LAK with a full core hole on r2SCAN geometries run on low-density amorphous InGaZnO₄ (5.24 g/cm³), O atom (neighbours Zn at 2.00 Å (which has 5 O), In at 2.04 Å (5 O), In at 2.05 Å (5 O)), melt-quench model no. 2, without defects, 1 eV smearing, energy calibration from the experimental ZnO peak position (remark: such values missed their lab check; a learned potential made the glass) finished: onset of the O K-edge absorption (where the cross-section reaches 0.25 Mb) = 531.03 eV, centroid of the O K-edge absorption (over 528 to 548 eV) = 538.39 eV, peak energy of the O K-edge absorption (1st of 3 peaks) = 533.2 eV, peak energy of the O K-edge absorption (2nd of 3 peaks) = 536.7 eV, peak energy of the O K-edge absorption (3rd of 3 peaks) = 541.8 eV